| crystal | symmetry | case | functional | remark | result |
|---|---|---|---|---|---|
| Y8BTe4S3 | R-3m | neutral Y vacancy (3-fold site), 32-atom cell | r²SCAN | - | average displacement of first-nearest-neighbor atoms away from the defect site 0.075 Å; maximum change in position of a host atom 0.129 Å |
| S4SnZr | P21/m | 2D sheet, 1 layer | MACE-MPA-0+D3(BJ) (machine-learned potential) | - | ΔH_f -0.97 eV/atom |
| MoN4TaW2 (11-20) | P-6m2 | 4.3 Å film | r²SCAN | - | surface formation energy 2.71 J/m2 |
| PtIn2 | Fm-3m | (311) surface, 5.8 Å film | HSE12 | - | DOS within ~0.2 eV of E_F 0.492 states/eV per atom |
| GaBiTe2 | R-3m | - | r²SCAN | - | unit-cell parameter a 4.454 Å; c lattice constant 21.73 Å; calculated density 7.125 g/cm³; ⟨d_NN⟩ 3.132 Å; minimum nearest-neighbour distance 3.119 Å |
| Au5Cr | Cmmm | Fe-on-Cr substitution, 1 in 4 | r²SCAN | doubtful: the run may have ended in a false, metastable or unconverged electronic or spin state | DOS within ~0.4 eV of E_F 0.370 states/eV per atom; spin polarization around the Fermi energy 9.64 %; net spin magnetic moment per cell 1.064 μ_B |
| FeGeTa | P-62m | Al-on-Ge substitution (next to 6 Fe and 3 Ta), 16.7% Al | HSE | - | spin polarization around the Fermi energy 7.84 %; maximum spin magnetic moment on a single atom 2.832 μ_B |
| Ag4Ba3Sn2 | C2/m | - | PET-OMat-S (machine-learned potential) | - | V/N 32.5 A^3/atom |
| Au2SnTi | P4/mmm | - | r²SCAN | - | unit-cell parameter a 4.146 Å; c lattice constant 4.245 Å |
| PdRh2 | I4/mmm | - | WC | - | DOS within ~0.2 eV of E_F 1.782 states/eV per atom; ⟨v_F⟩ 3.349 10⁵ m/s |
| Ca2MgP3Pt7 | I-4m2 | neutral Pt-on-P antisite defect (4-fold site), 26-atom cell | HSE12 | - | DOS within ~0.4 eV of E_F 0.229 states/eV per atom |
| Al2Y3 | P4/mbm | - | HSE | - | DOS within ~0.4 eV of E_F 0.798 states/eV per atom |
| Y5InAl4 | P4/mmm | (110) surface, 5.1 Å film | HSE | - | theoretical band gap 0.00 eV |
| Ag7AuLa2Li6 | Pm | - | GGA-PBEsol | - | theoretical band gap 0.00 eV |
| CoHfSi (010) | Pnma | 9.5 Å film | r²SCAN | - | work function Φ 4.45 eV |
| Hf2In3Zr | Cmmm | - | GGA-PBEsol | - | DOS within ~0.2 eV of E_F 0.651 states/eV per atom; Hill shear modulus 56.56 GPa; Young's modulus E in the Hill approximation 144.2 GPa; polycrystalline Poisson's ratio ν (Hill average) 0.275; polycrystalline P-wave velocity 4.174 km/s; speed of sound (shear waves, polycrystal) 2.325 km/s |
| Al7Ga5 | C2/m | - | r²SCAN | - | DOS within ~0.4 eV of E_F 0.402 states/eV per atom |
| BaBiLi (11-20) | P63/mmc | 12.4 Å film | sX-LDA | - | theoretical band gap 0.38 eV |
| AlGa6InSb8 | P1 | neutral Sb-site vacancy (site 3 of 8), 32-atom cell, from the pure elements | TM | doubtful: it includes the strain energy of another functional's geometry | defect formation energy 2.69 eV |
| Cr4V5 (100) | I4/mmm | 8.7 Å film | HSE | - | work function Φ 3.78 eV |
| Br5ClHfRb2 | I4mm | Te-on-Br substitution (5-fold site), 1 in 20 | DD-PBE0 | - | net spin magnetic moment per cell 1 μ_B; maximum spin magnetic moment on a single atom 0.553 μ_B |
| IrSnS4 | P2/m | - | HSE06+D3(BJ) | doubtful: it includes the strain energy of another functional's geometry | ΔH_f -0.55 eV/atom |
| Al9SrY2 | R-3m | K-on-Sr substitution, 1 in 4 | MS0 | doubtful: it includes the strain energy of another functional's geometry | substitutional energy 1.42 eV |
| Cd2S4SeZn3 (100) | I-4m2 | 5.9 Å film | AM05 | - | electron affinity χ 3.39 eV |